DFT results

formula; symmetry; method; result
Ba2ZnGe2OS6; P-421m, no. 113; r2SCAN; "electron mass (in the ab plane) 0.30 m_e; electron mass (along c) 0.34 m_e"
C6H12N2O5; C2/c, no. 15; r²SCAN+rVV10; "electron mass (at 11° from [10−1]) 2.0 m_e; electron mass (along b) 3.5 m_e; electron mass (at 2° from [101]) 7.9 m_e"